Computed values

Formula & Symmetry & Method & Remark & Result \\
\hline
Sr$_2$Zr$_3$O$_8$ & C2/m & HSE06 hybrid DFT & - & average distance between Sr and its 6 nearest neighbours 2.544 angstrom \\
BaSr5Sn2Te8 & Amm2 & HSE06 hybrid DFT & - & average distance between Sr and its 6 nearest neighbours 3.353 angstrom \\
Sr$_2$CaLaTe$_4$ & P2/m & r2SCAN meta-GGA & - & average distance between Sr and its 6 nearest neighbours 3.320 angstrom \\
Sr2Ca4SeTe5 & C2/m & HSE06 hybrid DFT & - & average distance between Sr and its 6 nearest neighbours 3.262 angstrom; average distance between Ca and its 6 nearest neighbours 3.186 angstrom \\
SrCa$_2$As$_2$P & Amm2 & HSE06 hybrid DFT & - & average distance between Sr and its 6 nearest neighbours 3.100 angstrom \\
SrMgHfZrSb$_4$ & P$\bar{1}$ & r2SCAN meta-GGA & - & average distance between Sr and its 6 nearest neighbours 3.200 angstrom \\
BaSr3Se3Te & Immm & HSE06 hybrid DFT & - & average distance between Sr and its 6 nearest neighbours 3.238 angstrom \\
BaSrRu$_2$Ir$_2$O$_{12}$ & C2 & r2SCAN meta-GGA & doubtful & average distance between Sr and its 6 nearest neighbours 2.598 angstrom; average distance between Ba and its 6 nearest neighbours 2.643 angstrom \\
CdSr$_4$O$_5$ & C2/m & r2SCAN meta-GGA & - & average distance between Sr and its 6 nearest neighbours 2.553 angstrom \\
Ba$_3$Sr$_2$CaO$_6$ & C2 & HSE06 hybrid DFT & - & average distance between Sr and its 6 nearest neighbours 2.616 angstrom; average distance between Ba and its 6 nearest neighbours 2.715 angstrom \\
SrCaGeS$_4$ & Fdd2 & HSE06 hybrid DFT & - & average distance between Sr and its 6 nearest neighbours 3.021 angstrom \\